- NiPt$_4$RuSi$_4$ [Amm2], -0.5% uniaxial strain along [100]: r2SCAN electronic density of states near the Fermi level (within about 0.2 eV) 0.450 states/eV per atom, E$_{strained}$ − E$_{unstrained}$ 0.216 meV atom⁻¹, tension-positive uniaxial stress -1.126 GPa
- BrCa$_2$N$_2$ [C2/c], +1% biaxial strain in the (010) plane: v2-sregTM calculated E$_g$ 0.00 eV
- ordered Cs$_{0.5}$K$_{2.5}$P [P3m1]: PBEsol lowest zone-center optical phonon frequency (negative if imaginary) 45.52 cm-1
- IrLi$_2$Mg [F$\bar{4}$3m]: PBEsol crystal density 6.548 g/cc, unit-cell parameter a 6.160 Å, shortest interatomic distance involving Ir 2.667 Å
- Cu$_4$MnS$_5$ [I$\bar{4}$], -2% biaxial strain in the (001) plane: HSE06 calculated E$_g$ 0.00 eV
- C$_2$PtU$_2$ [I4/mmm]: LDA electronic density of states near the Fermi level (within about 0.2 eV) 1.834 states/eV per atom, degree of spin polarisation around E$_F$ 59.13 %, maximum local spin moment 0.778 μB
- NiPdSi$_2$Zr [I$\bar{4}$m2]: LDA average volume per atom 14.3 Å^3/atom
- CoIr$_3$ [I4/mmm], -1% uniaxial strain along [001]: PBEsol average Poisson strain 0.322 %
- ordered Ge$_{1.5}$Si$_{1.5}$N$_4$ [R3], -0.75% biaxial strain in the (0001) plane: PBEsol static dielectric constant κ 10.6
- Ni$_7$Si [P$\bar{6}$m2]: HISS (remark: doubtful: the cell isn't fully relaxed) electronic density of states near the Fermi level (within about 0.2 eV) 0.258 states/eV per atom, degree of spin polarisation around E$_F$ -32.86 %, maximum local spin moment 1.062 μB
- Co$_2$Ni [C2/m]: r2SCAN formation energy per atom -0.02 eV atom⁻¹
- CdF$_3$Na [R3c], -2% uniaxial strain along [11-20]: PBEsol median energy of optical transitions 11.18 eV, E$_{strained}$ − E$_{unstrained}$ 1.019 meV atom⁻¹, tension-positive uniaxial stress -0.965 GPa
- Hf3Ti2In3 [Immm], +1.2% shear strain between [001] and [100]: r2SCAN electronic density of states near the Fermi level (within about 0.2 eV) 0.738 states/eV per atom, E$_{strained}$ − E$_{unstrained}$ 0.685 meV atom⁻¹, shear stress component 0.899 GPa
- β-magnesium molybdate, -2.25% biaxial strain in the (001) plane, other dimensions held: PET-OMAD-S (machine-learned potential) E$_{strained}$ − E$_{unstrained}$ 9.317 meV atom⁻¹, mean in-plane stress (negative in compression) -5.180 GPa
- Hf2CoN2 [I4/mmm]: PBEsol+SOC electronic density of states near the Fermi level (within about 0.2 eV) 0.366 states/eV per atom, largest orbital moment magnitude on any atom 0.021 μB
- AsNiZn [F$\bar{4}$3m]: r2SCAN electronic density of states near the Fermi level (within about 0.2 eV) 0.433 states/eV per atom, mean Fermi velocity ⟨v$_F$⟩ 6.778 10⁵ m/s
- Sn2Se [P63/mmc]: HSE06 average volume per atom 26.3 Å^3/atom
- wurtzite-stannite Ag$_2$GeHgS$_4$: MACE-MPA-0+D3(BJ) (machine-learned potential) average volume per atom 22.9 Å^3/atom
- LaMnNP [P4/nmm]: LDA (remark: doubtful) lowest zone-center optical phonon frequency (negative if imaginary) 116.2 cm-1
- Co$_2$Y$_3$Zn$_4$ [P$\bar{6}$]: PET-OMat-S (machine-learned potential) elastic stiffness coefficient c$_{44}$ 42.00 GPa, Poisson's ratio from the Hill-averaged bulk and shear moduli 0.323, longitudinal wave velocity of the polycrystalline aggregate 4.248 km s⁻¹, v$_t$ (polycrystal) 2.171 km s⁻¹, θ$_D$ from elastic constants 273.4 K
- CrPd3 [I4/mmm], at 10 GPa: PBEsol+DMFT largest long-lived d-shell local moment in the paramagnetic state 4.072 μB, largest instantaneous d-shell magnetic moment 4.205 μB
- Ga$_3$InSe$_2$Te$_2$ [Cm], -2% uniaxial strain along [010]: r2SCAN+D3(BJ) average volume per atom 28.5 Å^3/atom
- F$_4$In$_2$Pb [I4/mmm]: HLE17 m$_e$* 0.40 m₀
- Mg$_2$Se$_4$Sn [Cmc2$_1$]: MVS calculated E$_g$ 0.79 eV